[DFT (r2SCAN)] orthorhombic BNTh in No. 63: resistivity at 300 K of a square wire 8 nm wide in r2SCAN = 15.7 μΩ cm
[DFT (r2SCAN)] 2H-LiSe₂Ta: formation energy = -1.15 eV per atom
[DFT (PBEsol)] tetragonal S₂ThY in No. 123: phonon-limited resistivity at 300 K = 12.7 μΩ cm
[Boltzmann equation in r2SCAN] sodalite-type Al₆Cd₄O₁₂Te, temperature: 300: mean width of the phonons, as a share of their frequency, at 300 K by the Boltzmann equation in r2SCAN = 1.3 %
[r2SCAN+rVV10] orthorhombic AlAs₂CuLi₂ in No. 72: magnetic moment = 0.00 μB per atom
[DFT (PBE)] SrCuO2 in Cmcm: largest atomic moment = 0.26 μB, magnetisation = 0.00 T, lead of parallel spins over the best other order = -6 meV per magnetic atom
[DFT (r2SCAN)] trigonal AuSb₇Te in No. 156: magnetic moment = 0.00 μB per atom
[r2SCAN+rVV10] triclinic Bi₄O₇ in No. 2, gap: HSE06, wavelength: 589, thickness: 500: calculated Kane energy of the transition across the least direct gap = 0.03 eV
[DFT (r2SCAN)] TaNbB4 in Pmmm: density = 9.57 g/cm³, energy above competing phases = 30 meV/atom, cohesive energy = 7.25 eV/atom, states at Fermi level = 0.33 per eV per atom
[DFT (r2SCAN)] BaCa2GeF2 in P-3m1: electronic permittivity by r2SCAN = 6.46
[G₀W₀@r2SCAN (with r2SCAN's spin-orbit coupling added)] tetragonal CdCl₄Pb in No. 88: calculated least direct gap by G0W0 with spin-orbit coupling = 5.50 eV, calculated excess of the least direct gap over the band gap by G0W0 with spin-orbit coupling = 0.02 eV
[DFT (r2SCAN)] orthorhombic S₂SeSn₃ in No. 62: calculated band gap = 1.08 eV